Formula & Space group & System & Theory & Volume [Å³ per atom] \\
\hline
HfWO5 (hafnium tungsten oxide) & Pm & - & DFT (PBE) & 14 \\
Al2PAs & R3m & (0001)-plane biaxial strain: -1% & rSCAN & 21 \\
Sn5Si9 & R3m & - & DFT (PBE) & 26 \\
VFeB (vanadium iron boride) & Pmma & - & DFT (PBE) & 10 \\